Computed values

Compound	Symmetry	Case	Theory	Remark	Result
gaseous HfCl3(NSi2H6)	-	NSi2H6: disilylamido	PBE0-D3(BJ)	-	closest Hf-Cl separation between the central atom and its ligands 2.314 Å; longest Hf-Cl bond length, centre to ligand 2.325 Å; Hf-N bond length (central atom to ligand) 1.996 Å; intrinsic atomic orbital charge on the central Hf 1.27 e; q_Bader(Hf), central atom 2.44 e
pristine (-111) facet of m-ZrO2	-	N atom (in C3H8N; bonded to 2 C, and to Zr of the surface) of the adsorbed product of the step Hf(NEtMe)4 → Hf(NEtMe)3* + NEtMe*, coverage 0.75 × 10¹⁴ cm⁻²	HSE06 ΔSCF on r2SCAN+rVV10 geometries	not checked against measurements; the product may have lower forms	change in N 1s binding energy from its value for N bonded to 2 C and one Hf in tetrakis(ethylmethylamido)hafnium(IV) vapour -0.91 eV
am-InGaZnO4	-	O atom (bonded to 1 In and 3 Zn; 2.77 Å from the defect) at interstitial H (charge -1; as H on metal; nearest metals In at 1.9 Å, Zn at 2.1 Å, Ga at 2.1 Å, Zn at 2.3 Å and In at 3.1 Å)	r2SCAN meta-GGA	not checked against measurements; a learned potential made the glass; usually not the lowest form at this charge; without the cell's charged background, about 0.2 eV higher per unit of positive charge; with the core hole its sign may differ	O 1s BE shift (initial state only) vs. mean O BE of the defect-free film -0.23 eV; initial-state O 1s core-level shift (CLS) from the same atom's binding energy in the pristine structure -0.11 eV
single Bi atom on free-standing monolayer 1H-MoSe2 with a V_MoSe3 vacancy complex (one Mo and three neighbouring Se, cut from the upper face)	-	adsorption from the upper side, relaxed	r2SCAN+rVV10	-	Bi Bader charge 0.36 e; local magnetic moment on the Bi atom from Hirshfeld partitioning 0.05 μB; total spin moment M_tot 1 μB; shortest Bi-Mo distance 2.82 Å
free-standing SnO2(100) thin film (rutile, P42/mnm, 6 cation layers)	-	2×1 cell, with 1 × (O replaced by 2 Cl) on each face per 30 Å² cell	r2SCAN+rVV10	not checked against measurements	average bond length of surface Cl bonded to 1 cation 2.36 Å; average Bader charge q(Cl) at surface sites with 1 nearest-neighbour cation -0.56 e; average bond length d_avg of surface Cl coordinated to 2 metal atoms 2.49 Å; mean Bader charge of 2-coordinate chlorine at the surface -0.53 e; average bond length d_avg of surface O coordinated to 2 metal atoms 1.97 Å; mean Bader charge of 2-coordinate oxygen at the surface -1.16 e
α-quartz silicon dioxide	-	selenium atom occupying an oxygen lattice site, most stable geometry for each charge state	r2SCAN meta-GGA	not checked against measurements	relaxation volume in charge state +1 with the Fermi level at the valence band maximum 20.2 Å3; charge-state +1 relaxation volume, Fermi level pinned to the conduction band edge 35.2 Å3
Pt2Mo-type VNi2	Immm	(101) top surface, current along [010], single crystal with fully diffuse surfaces	r2SCAN + a Boltzmann size-effect model	not checked against measurements; its bulk resistivity comes from a calculation that missed its lab check	resistivity of a 5 nm wide square wire at 295 K 27.8 uOhm cm; resistivity of a 10 nm wide square wire at 295 K 20.5 uOhm cm; resistivity of a 20 nm wide square wire at 295 K 17.0 uOhm cm
the reaction Ir(CH3C(O)CC(CH3)O)(acac)* → Ir(acac)* + CH3C(O)CC(CH3)O* on Ir(211)	-	acac: acetylacetonate	harmonic transition-state theory on optB88-vdW//rev-vdW-DF2	the same calculation in rev-vdW-DF2 missed its lab check on barriers	decadic logarithm of the forward rate coefficient in s⁻¹ at 200 °C 2.7; decadic logarithm of the forward rate coefficient in s⁻¹ at 300 °C 4.3; decadic logarithm of the forward rate coefficient in s⁻¹ at 400 °C 5.4; log10 of the reverse rate coefficient in s⁻¹ per surface site at 300 °C, for unit coverages of the reacting species 3.2
amorphous In-Zn oxide (In:Zn = 1:5)	-	O atom (bonded to 4 Zn; 2.99 Å from the defect) at an O vacancy holding one H (charge +1; as H on metal; the missing O was bonded to 4 Zn; nearest metals Zn at 1.9 Å, Zn at 2.0 Å, Zn at 2.0 Å, Zn at 2.8 Å and Zn at 3.1 Å)	HSE06 on r2SCAN geometries	such values missed their lab check; a learned potential made the glass	¹⁷O quadrupole coupling constant (C_Q) 2.45 MHz
the gas-phase oxidative addition Rh(acac)(cod) + NH3 → RhH(acac)(NH2)(cod)	-	acac: acetylacetonate, cod: 1,5-cyclooctadiene	ωB97X-D3(BJ)	a species has a lower, rearranged form	Hirshfeld (stockholder) charge of rhodium in the product 0.46 e
gaseous SnCl2(PMe3)⁻	-	doublet, anion of: dichloro(trimethylphosphine)tin	ωB97X-D3(BJ)	-	vibrational zero-point energy 3.170 eV
S at the Σ3 (112)[1-10] symmetric tilt grain boundary in fcc Rh	-	most stable site, one solute atom per 0.71 nm²	r2SCAN meta-GGA	-	nearest Rh neighbor distance of the S solute 2.17 Å; QTAIM charge of the S solute -0.32 e; site volume of the S solute from Voronoi tessellation 10.4 Å3